Calculated properties

crystal & system & functional & remark & energy of the initial state relative to the neutral site alone and a free H atom [eV] \\
\hline
an O vacancy near the interface of monoclinic HfO2(001) on amorphous SiO2 & 2.2 Å into the amorphous SiO2 from interface 1, total charge 0, reaction: among the atoms of Si-Si + a free H atom, a step that breaks Si-Si and Si-O and forms Si-H & DFT-r2SCAN & one path at one site in one model; the start is hardly a minimum; not checked against measurements & -0.07 \\